r2SCAN run on Mn2O8WZr in Amm2 finished: calculated band gap = 0.52 eV
PBE run on HfN3Zr2 in Immm finished: calculated band gap = 0.00 eV